Formula; Space group; Case; Method; Remark; Result
wurtzite AlN; P63mc; interstitial H, net spin 0 μB at charge +1 and 1 μB at charge 0, in a metastable form at charge 0; DD-r²SCAN; "one charge is never the lowest (negative U); from an extrapolated curve; such barriers missed their lab check, and real ones can be far lower"; "classical thermal barrier for electron capture from the 1D configuration-coordinate model, starting charge state +1 0.02 eV; Marcus barrier for conduction-band electron capture by the +1 charge state 0.05 eV; Marcus-theory energy barrier to hole capture, initial charge 0 2.19 eV"
rebonded SB steps on clean Si(001)-(2×1); -; reaction BH3(g) → BH2* + H* (dissociative adsorption) at two neighbouring rebonded atoms at a step's foot (bare Si and bare Si), in-plane supercell area 4.73 nm²; r²SCAN+rVV10; "a structure isn't fully relaxed; the steps were kept buckled, though a level form with spins is lower in some methods"; ΔZPE of reaction (separated reactants → product) 0.09 eV
GaN(0001), with three F for every four top Ga atoms; -; reaction GaCl* + F* + SiCl4(g) → GaCl2* + SiFCl3(g) at a top Ga atom (originally bonded to 3 N and 3 F), 1.40 nm² slab cell; rev-vdW-DF2//r²SCAN+rVV10; "not checked against measurements; the polar slab has an unscreened field"; energy change on ligand uptake -0.86 eV
clean Cu(111) single-crystal surface; -; ordered monolayer of the amine C4H11N (R-NH2 → RNH2*, R = butyl), 4.55 molecules/nm², 1 per cell; BEEF-vdW on rev-vdW-DF2 geometries; "this kind of calculation missed its lab check; such changes were mostly too negative"; WF shift vs. uncoated substrate -2.72 eV
β-Si₃N₄; -; Pt-on-Si substitution, most stable geometry for each charge state; HSE06; not checked against measurements; "V_rel (q = +1, EF = VBM) 5.7 Å³; relaxation volume ΔV_rel of the +1 charge state, Fermi energy at the conduction band edge 7.9 Å³"
clean TiN(100) surface; -; "reaction [C4H10O3P]* + Ru(tmm)(CO)3 → [C4H10O3P]Ru(tmm)(CO)2* + CO (Ru(tmm)(CO)3 = tricarbonyl(trimethylenemethane)ruthenium) at a full inhibitor layer of butylphosphonic acid (bound by BuPO3H2 → PC4H10O3* + ½ H2; 5.6 per nm²), in-plane cell area 1.78 nm², pressure of the gas 10 Pa"; transition-state theory on rev-vdW-DF2//r²SCAN+rVV10; "not checked against measurements; from a constrained structure, not a true saddle; its electronic state is in doubt; with estimated vibrations"; "kB T² d ln k/dT for the reaction from the adsorbed state at 250 °C 9.39 eV; log10 of the rate constant from the adsorbed state in s⁻¹ at 250 °C -79.1"
amorphous GaZnO_x (Ga/Zn = 5/1); -; "O atom (bonded to 3 Ga; 3.10 Å from the defect) at interstitial H (charge +1; as a hydroxyl; nearest metals Ga at 2.3 Å, Ga at 2.4 Å, Zn at 2.4 Å, Ga at 2.7 Å and Ga at 2.8 Å)"; LAK on r²SCAN geometries; "such values missed their lab check; a learned potential made the glass"; ¹⁷O QCC (C_Q) 4.61 MHz
Si-O bond breaking by H2O in the water-solvated Si(OH)₃-OSi(OH)₃ cluster model of SiO₂; -; associative route in pure H₂O, 4 explicit waters in addition to the reactants; r²SCAN-D4/SMD//B3LYP-D4; this method missed its lab check; "ΔG‡(25 °C, largest rise from reactants or any earlier minimum) 72.4 kJ mol⁻¹; base-10 logarithm of the per-bond Eyring rate (s⁻¹) in neat water at 25 °C 0.1"
gas-phase silylation Pt(MeCp)(CH3)3 + Si2H6 → Pt(MeCp)(SiH3)(CH3)2 + SiH3CH3; -; -; ωB97M-V//ωB97X-D3(BJ); not checked against measurements; "enthalpy change of the reaction at 298 K -125.9 kJ mol⁻¹; ΔG_rxn (100 °C, 1 bar) -121.2 kJ mol⁻¹; ΔG_rxn (200 °C, 1 bar) -120.0 kJ mol⁻¹; ΔG_rxn (300 °C, 1 bar) -118.7 kJ mol⁻¹; ΔG_rxn (400 °C, 1 bar) -117.3 kJ mol⁻¹"
a Si vacancy near the interface of Si3N4 on Si(001); -; 3.8 Å into the Si from interface 2, at a site bonded to 4 Si; HISS; "one site in one model; includes a wider rearrangement of the stack; the same calculation in HSE06 missed its lab check"; ε(0/-1) − E_VBM, Si 0.92 eV
CH₃CH₂OH on Ir(111); -; -; detailed balance with unit sticking on rev-vdW-DF2; this method missed its lab check on binding energies; "log10 k_des(200 °C) in s⁻¹ 8.8; log10 k_des(300 °C) in s⁻¹ 10.1; log10 k_des(400 °C) in s⁻¹ 11.0"
methylated amorphous SiO₂ with 2.8 × 10¹⁴ Si-CH₃/cm² and 1.4 × 10¹⁴ OH/cm² (SiOCH model); -; "reaction O-[C3H9Si]* + SiH2(NEt2)2 → O-SiH2(NEt2)* + [C3H9Si]NEt2 (SiH2(NEt2)2 = bis(diethylamino)silane) at a full inhibitor layer of (dimethylamino)trimethylsilane (bound by SiMe3(NMe2) + H* → SiC3H9* + C2H7N; 0.7 per nm²), in-plane cell area 1.45 nm², pressure of the gas 10 Pa"; transition-state theory on rev-vdW-DF2//r²SCAN+rVV10; "not checked against measurements; an unconfirmed saddle; one patch of a glass that a learned potential made; the slab may have a lower form; with estimated vibrations"; log10 of the rate constant from the adsorbed state in s⁻¹ at 250 °C -6.7
HfO₂:Zr in the polar orthorhombic phase at 25% cation substitution, the dopants filling adjacent (010) cation planes in turn; -; unstressed, Hf₂₄Zr₈O₆₄ simulation cell, uniform polarization switching through a tetragonal intermediate structure; r2SCAN; not checked against measurements; "ΔEsw (switching barrier) 72.8 meV per formula unit; energy of the switched state referenced to the as-built state, dopants staying on the same sites -0.1 meV per formula unit; Ps = ΔP/2 along the c axis 52.1 μC cm⁻²"
wurtzite CoO(0001) with 5.7 bridging OH per nm² (a model of cobalt's native oxide); -; full inhibitor layer of (dimethylamino)trimethylsilane (bound by SiMe3(NMe2) + H* → SiC3H9* + C2H7N), 1.40 nm² cell, 2.8 molecules per nm²; r²SCAN+rVV10; this layer may not form; "diameter of the largest gap after removing the most weakly bound molecule 5.4 Å; covered area fraction (van der Waals spheres) 0.92; largest gap diameter 0.7 Å; average adsorbate height above the surface (to the top atom of each molecule) 3.5 Å"
amorphous InGaZnO4; -; "O atom (bonded to 2 In and 1 Ga; 2.79 Å from the defect) at an O vacancy (charge 0; the missing O was bonded to 1 In, 1 Ga and 1 Zn; nearest metals Ga at 1.7 Å, Zn at 1.8 Å, In at 2.4 Å, Zn at 3.2 Å and In at 3.4 Å)"; HSE06 on r²SCAN geometries; "such values missed their lab check; a learned potential made the glass"; ¹⁷O QCC (C_Q) 5.10 MHz
wurtzite GaN alloyed with Gd at 16.7% of the cation sites; -; film orientation (0001), -2% biaxial strain, Ga₄₀Gd₈N₄₈ simulation cell, one quasi-random structure; r2SCAN; not checked against measurements; "a-axis lattice constant 3.232 Å; c-axis lattice constant 5.360 Å"
clean (110) facet of Mo; -; acetylacetone (enol) adsorbed, in-plane cell area 1.12 nm²; r²SCAN+rVV10; -; "adsorption-induced dipole moment per cell, positive if its positive end points away from the surface 0.56 e Å; change in work function upon adsorption -0.95 eV; zero-point energy (ZPE) contribution to the adsorption energy -0.07 eV; entropy of adsorption in the harmonic approximation at 250 °C and 1 bar -233 J/(mol K)"
bare Ge(001)-(2×1) surface, biaxial strain −1.5%; -; reaction SiH4(g) → SiH3* + H* (dissociative adsorption) at the two atoms of one dimer (bare Ge and bare Ge), in-plane supercell area 2.48 nm²; transition-state theory on rev-vdW-DF2//r²SCAN+rVV10; r2SCAN+rVV10 missed its lab check on barriers; "log10 of the reaction rate per free site in s⁻¹ from the gas at 1 Torr and 300 °C -0.9; log10 of the reaction rate per free site in s⁻¹ from the gas at 1 Torr and 400 °C -0.2; log10 of the reaction rate per free site in s⁻¹ from the gas at 1 Torr and 500 °C 0.3; log10[k(300 °C)/s⁻¹], starting from the adsorbed state 6.5; log10[k(400 °C)/s⁻¹], starting from the adsorbed state 7.4; log10[k(500 °C)/s⁻¹], starting from the adsorbed state 8.0"
initially bare cubic TaN(100), after replacing 10.4 N per nm² by O; -; removal of one surface atom as Ta(g), 0.77 nm² cell; r²SCAN+rVV10; "not checked against measurements; a rebuilt layer, which a real surface needn't reach; an upper bound; the starting surface has a lower form"; minimum removal energy over the sites sampled, any ligands coming from the surface 11.51 eV
reaction in which peracetic acid oxidizes the Si–Ge bond of the SiGe model cluster SiH₂F–GeH₃ in water; -; 3 more waters included explicitly, 1 mol dm⁻³ etchant, oxidation proceeds stepwise; r²SCAN-D4/SMD//B3LYP-D4; "this method missed its lab check; in ωB97M-V/SMD it lies below a neighboring minimum, so is no barrier from that side"; ΔG_TS1 referenced to the separate reactants (Si–O bond making and H transfer, T = 25 °C) 24.9 kJ mol⁻¹
gas-phase reaction SeH(OSiMe3) → Se + SiMe3(OH); -; -; CCSD(T)//PBE0-D3(BJ); "not checked against measurements; the products need a change of spin"; ΔH‡_298K for a single step 166.6 kJ mol⁻¹
Si/Ti-terminated (131) surface of C54-structured TiSi₂ containing one B-on-Si point defect at a depth of 0.5 Å; -; axis convention a < b < c; rev-vdW-DF2; a host atom moved far off its site; "vertical offset of B above the highest atoms of the clean substrate -0.97 Å; off-site displacement of B 0.62 Å; B–Si NN distance 2.04 Å; B–Ti NN distance 2.38 Å; AIM atomic charge q_B -1.32 e; largest atomic displacement in the host lattice 1.46 Å"
amorphous In-Ga-Zn oxide (In:Ga:Zn = 4:2:3); -; O atom (neighbours Ga at 1.80 Å (which has 4 O), Ga at 1.83 Å (4 O), In at 2.17 Å (6 O)), defect-free, quenched sample 2, 1 eV broadening, energy scale calibrated to ZnO's measured peak; r²SCAN with half a core hole; "not checked against measurements; a learned potential made the glass"; "σ_peak (O K-edge absorption, 1st of 3 peaks) 1.01 Mb; oxygen K-edge photoabsorption cross section at peak 2 of 3 1.11 Mb; photoabsorption cross-section σ at the 3rd of 3 O K-edge peaks 0.51 Mb"
isolated neutral S–Sn diatomic system; -; most stable electronic state found, E = 0 for the dissociated atoms; scalar-relativistic CCSD(T); not checked against measurements; interaction energy at a separation of 2 Å -4.205 eV
MoPt2-type WPt₂; -; r²SCAN geometry, a < b < c setting; r2SCAN; -; "ballistic-limit conductance per cross-sectional area, current crossing the (001) plane 0.517 ×10¹⁵ S/m²; ballistic-limit conductance per cross-sectional area, current crossing the (100) plane 1.21 ×10¹⁵ S/m²; ballistic-limit conductance per cross-sectional area, current crossing the (010) plane 0.735 ×10¹⁵ S/m²; ballistic-limit conductance per cross-sectional area, current crossing the (110) plane 1.06 ×10¹⁵ S/m²; ballistic-limit conductance per cross-sectional area, current crossing the (101) plane 1.16 ×10¹⁵ S/m²; ballistic-limit conductance per cross-sectional area, current crossing the (011) plane 0.696 ×10¹⁵ S/m²"
NH₂_ads → NH_ads + H_ads step on the Ru/Si-terminated surface of CsCl-type RuSi(110); -; -; harmonic transition-state theory on RPBE//rev-vdW-DF2; -; "log10(k1/s⁻¹), forward step, T = 200 °C 1.6; log10(k1/s⁻¹), forward step, T = 300 °C 3.6; log10(k1/s⁻¹), forward step, T = 400 °C 5.0; base-10 logarithm of the per-site reverse rate constant in s⁻¹ at 300 °C and unit coverages 4.2"
InP; F-43m; Sb solute atom at an P lattice site, coherent TB on (111),, rotation twin, q = 0; r²SCAN (VASP); -; relaxation volume far from the fault 15.5 Å³
amorphous HfSiO₄ network; -; one He atom, TS geometry, bottleneck site of one supercell, within a ring formed by 2 Hf, 3 Si and 5 O atoms, centred 2.28 Å from the closest atom of the undistorted network, shortest contact He···O = 2.39 Å; r²SCAN+rVV10; a learned potential made the glass; "highest harmonic vibrational wavenumber of the guest in the rigid glass 440 cm-1; 2nd highest harmonic frequency from the guest-only partial Hessian 300 cm-1"
gaseous In(NHMe); -; name: (methylamido)indium; PBE0-D3(BJ)//ωB97X-D3(BJ); not checked against measurements; "ionisation energy (vertical) 7.78 eV; adiabatic ionization energy 7.15 eV"
dissociation of cyclo[C(CH₂)CHCHCHCH]* into cyclo[C(CH)CHCHCHCH]* and H* on the Si-terminated PtSi(011) surface (axes b < a < c); -; -; harmonic transition-state theory on RPBE//rev-vdW-DF2; -; "log10(k1/s⁻¹), forward step, T = 200 °C -3.2; log10(k1/s⁻¹), forward step, T = 300 °C -0.3; log10(k1/s⁻¹), forward step, T = 400 °C 1.8; base-10 logarithm of the per-site reverse rate constant in s⁻¹ at 300 °C and unit coverages 2.1; log10 of the reactive sticking coefficient at 300 °C -4.8"
bare anatase TiO2(101); -; ordered monolayer of the thiol C11H24S (R-SH → RS* + H*, R = undecyl, H* on a surface anion), 2.58 molecules per nm², 1 per cell; rev-vdW-DF2; "this kind of calculation missed its lab check; such changes were mostly too negative; protons moved, so the layer isn't quite the equation's product"; change in work function after coating, taken as the vacuum-level step with band bending neglected -1.32 eV
WSi₂; I4/mmm; Sn-on-Si substitution; r2SCAN; -; "QTAIM atomic charge q(Sn) 0.25 e; atomic magnetic moment of tin 0.0 Bohr magnetons; V_rel 9.4 Å³; shortest Sn-W interatomic distance 2.66 Å; shortest Sn-Si interatomic distance 2.67 Å"